Within r2SCAN, FeCSi (space group C2/m) (ferromagnetic order) is found to have a formation energy from the elements of 0.38 eV/atom. ZrNbSi2Sb2 (space group P4mm) (on the lattice of ZrNbSi2As2) was studied in M06-SX, where its theoretical bandgap energy equals 0.00 eV. C2I4O2Pt2 (space group C2/c) (-2.25% biaxial strain in the (001) plane) was studied in r2SCAN+D3(BJ) (remark: doubtful: the result may have an error that comes from the set-up or the analysis), where its m_e* equals 2.67 m_0. Within MACE-MPA-0 (machine-learned potential), AlIn5As3Sb3 (space group Amm2) is found to have a B_0 of 45 GPa. CuPtIr2 (space group P4/mmm) was studied in PBEsol, where its formation energy from the elements equals 0.17 eV/atom. Within optB88-vdW, Mn4GeTe5 (space group R-3m) (remark: not the ground state; doubtful: it includes the strain energy of another functional's geometry) is found to have a formation energy from the elements of 0.00 eV/atom. Within r2SCAN, FeCo3Ni3 (space group R3m) is found to have an average DOS within approximately ±0.2 eV of the Fermi level of 0.913 states/eV per atom, a spin polarisation of the electronic states near the Fermi level of -70.94 % and a max. atomic spin moment m_s of 2.809 Bohr magnetons. Within r2SCAN, Zn4Mg3S5Se2 (space group R3m) is found to have a theoretical bandgap energy of 2.46 eV. Within HSE06, Sr5Te4Se (space group C2/m) is found to have a theoretical bandgap energy of 2.50 eV. Co3CrS4 (space group P-43m) was studied in PET-OMat-S (machine-learned potential), where its volume equals 17.0 A^3/atom. Si4Ge3Sn (space group Cmm2) was studied in LAK, where its median photon energy hν for optical transitions equals 4.107 eV. Ga5Ru2Sr (space group Immm) (sheared by +1.5% between the [010] and [100] axes) was studied in r2SCAN, where its mean nearest-neighbour distance equals 2.561 angstrom, its minimum distance from Sr to its nearest neighbors equals 3.317 angstrom and its largest Sr–ligand distance in the first coordination shell equals 3.980 angstrom. Within PBEsol+SOC, SmKSe2 (space group R-3m) is found to have a magnetic moment of 1.24 μ_B/atom. WCrB8 (space group Pmn21) was studied in r2SCAN, where its largest B–ligand distance in the first coordination shell equals 2.288 angstrom. Zn2Ca2Sr3Ba5 (space group I4mm) (I4mm configuration, 47% heteroatomic pairs) was studied in rev-vdW-DF2 (remark: doubtful: it includes the strain energy of another functional's geometry), where its formation energy from the elements equals -0.09 eV/atom. Within DD-RSH-CAM, SrSbAsO6 (space group P312) is found to have a theoretical bandgap energy of 6.90 eV.